According to r2SCAN+rVV10, GaZn2Se3I (P1) has a mass per unit volume of 5.23 g/cm^3, an E_hull (compound itself excluded from the hull) of 67 meV per atom and a crystal binding energy relative to isolated atoms of 2.97 eV/atom.